According to LAK ΔSCF on r²SCAN geometries, a Ga atom (neighbours O at 1.80, 1.86, 1.86 and 1.92 Å; nearest metal Ga at 2.72 Å; 2.75 Å from the defect) at an O vacancy (charge +2; the missing O was bonded to 2 Ga and 1 Zn; nearest metals Ga at 1.6 Å, Zn at 1.9 Å, Zn at 2.5 Å, Ga at 2.8 Å and Zn at 3.1 Å) in amorphous-phase InGaZnO$_4$ (remark: not checked against measurements; a learned potential made the glass; includes a lasting rearrangement of the glass; without the cell's charged background, about 0.2 eV higher per unit of positive charge) has a ΔE$_B$(Ga 2p) with respect to the pristine-film Ga average of 0.19 eV.

At the r²SCAN ΔSCF level, a Ga atom (neighbours O at 1.84, 1.92 and 1.97 Å; H at 1.52 Å; nearest metal Ga at 2.89 Å; 1.52 Å from the defect) at interstitial H (charge -1; as H on metal; nearest metals Ga at 1.5 Å, Ga at 2.3 Å, Ga at 3.0 Å, Ga at 3.4 Å and Ga at 3.5 Å) in amorphous-phase Ga$_2$O$_3$ (remark: not checked against measurements; a learned potential made the glass; usually not the lowest form at this charge; includes a lasting rearrangement of the glass; without the cell's charged background, about 0.2 eV higher per unit of positive charge) shows a ΔE$_B$(Ga 2p) with respect to the pristine-film Ga average of -0.15 eV.

At the HSE06 ΔSCF on r²SCAN geometries level, a Ga atom (with a share of the trapped electrons; neighbours O at 1.91, 2.02 and 2.04 Å; nearest metal Zn at 2.63 Å; 1.41 Å from the defect) at an O vacancy holding one H (charge -1; as H on metal; the missing O was bonded to 2 Ga and 1 Zn; nearest metals Ga at 1.4 Å, Zn at 1.5 Å, Ga at 2.1 Å, Zn at 3.1 Å and Ga at 3.3 Å) in Ga-Zn-O in the amorphous phase (Ga:Zn at. ratio 2:1) (remark: not checked against measurements; a learned potential made the glass; metals trap two of the electrons, and in HSE06 such forms are almost never as stable as charge +1; without the cell's charged background, about 0.2 eV higher per unit of positive charge) shows a ΔE$_B$(Ga 2p) with respect to the pristine-film Ga average of -0.92 eV.